Computed values

formula & system & functional & remark & result \\
\hline
O interstitial near the m-HfO2(001)/a-SiO2 interface & 5.5 Å into amorphous SiO2 from interface 1, bonded to 1 O at charge +2 and to 2 Si at charge -2, E_F at the VBM of monoclinic HfO2, O2 molecule reference & HSE & one site in one model; the defect moves or rebonds away from this site; not checked against measurements & formation energy (charge 0) 1.15 eV \\
adsorbed OOH on Ru(0001) with preadsorbed CH2CHCH2 at 2.9 per nm² & supercell area of 1.02 nm² & rev-vdW-DF2 & this method missed its lab check on clean surfaces; an adsorbed state may be short-lived & formation energy (against H2O(g) and H2(g)) 2.92 eV \\
AlCpI adsorbed on Al/Cu-terminated θ-CuAl2(101) & - & r2SCAN+rVV10//rev-vdW-DF2 & the same calculation in rev-vdW-DF2 missed its lab check; some starts fell apart, so it may be short-lived & formation energy (against Al(s), CH4(g), HI(g) and H2(g)) 4.20 eV \\
NiCl adsorbed on Ni-terminated δ-Ni2Si(100) (axes b < a < c) precovered with 5.7 I per nm² & supercell area of 1.05 nm² & rev-vdW-DF2 & this method missed its lab check on clean surfaces & formation energy (against Ni(s), HCl(g) and H2(g)) -1.53 eV; change in adsorption energy from the clean surface (positive if weaker) -0.18 eV \\
near-interface Si vacancy in a pseudomorphic Si0.5Ge0.5/Si(001) heterostructure & 7.5 Å into the Si from interface 1, at a site bonded to 4 Si, Fermi level at the VBM of Si0.5Ge0.5, against Si & HISS & one site in one model; not checked against measurements & formation energy (charge +2) 5.25 eV; formation energy (charge +1) 4.91 eV; formation energy (charge 0) 4.84 eV; formation energy (charge -1) 5.18 eV; formation energy (charge -2) 5.85 eV \\
Cu(cyclo[CH2CH2CHCHCH2CHCHCH])(hfac) adsorbed on Al/Cu-terminated η2-CuAl(001) (axes b < c < a) & hfac: hexafluoroacetylacetonate & optB88-vdW//rev-vdW-DF2 & the same calculation in rev-vdW-DF2 missed its lab check; close to its periodic image, so may depend on the cell's size & formation energy (against Cu(s), CH4(g), H2O(g), HF(g) and H2(g)) 13.79 eV \\
surface-bound Ni(CH3CH(CH3)NC(CH3)NC(CH3)CH3) on Ni2Al3 (10-11), Al-terminated & - & RPBE//rev-vdW-DF2 & the same calculation in rev-vdW-DF2 missed its lab check & formation energy (against Ni(s), CH4(g), NH3(g) and H2(g)) 7.45 eV \\
CH2OH on Ir(211) in the presence of preadsorbed EtCp (1.6 ligands/nm²) & supercell area of 1.82 nm² & r2SCAN+rVV10//rev-vdW-DF2 & the same calculation in rev-vdW-DF2 missed its lab check on clean surfaces & formation energy (against CH4(g), H2O(g) and H2(g)) 0.39 eV \\
O adatom on Mo(321) already carrying 7.2 Cl atoms/nm² & supercell area of 1.11 nm² & optB88-vdW//rev-vdW-DF2 & the same calculation in rev-vdW-DF2 missed its lab check on clean surfaces & formation energy (against H2O(g) and H2(g)) -1.37 eV; change in adsorption energy from the clean surface (positive if weaker) 0.51 eV \\
O at an interstitial site in amorphous Ga-Zn oxide (Ga:Zn = 1:2 at. ratio) & at a site where it rests at charge 0 as a peroxide ion, with O bonded to Ga at 1.97 Å, Zn at 2.29 Å, and O bonded to Zn at 2.05 Å, Ga at 2.11 Å, Zn at 2.21 Å, Fermi level at the conduction band minimum, against ½O2 & r²SCAN & a learned potential made the glass; not checked against measurements, and a related check on crystals missed; a single hole may be bound too weakly; one site in one model & formation energy (charge -1) -0.36 eV \\
interstitial O near the interface of SiO2 on the polar faces of 4H-SiC & 0.6 Å into the amorphous SiO2 from interface 2, the C face, (000-1), of 4H-SiC against SiO2, bonded to 2 Si at charge 0, bonded to 2 Si at charge -2, Fermi level at the VBM of 4H-SiC, against O2 molecules & HISS & one site in one model; includes a wider rearrangement of the stack; its rebonding leaves an atom further out short of a bond; the defect moves or rebonds away from this site; not converged with the cell's size; not checked against measurements & formation energy (charge -2) 3.84 eV \\
a-In-Ga-Zn-O (In:Ga:Zn = 2:3:1) containing an O_i defect & where, in charge state 0, a peroxide bond joins an O bound to Ga (2.09 Å) and In (2.26, 2.42 Å) with an O bound to In (2.18, 2.28 Å), E_F at the conduction band bottom, referenced to half the energy of O2 & HISS & a learned potential made the glass; not checked against measurements, and a related check on crystals missed; one site in one model; includes a lasting rearrangement of the glass & formation energy (charge -2) -2.67 eV \\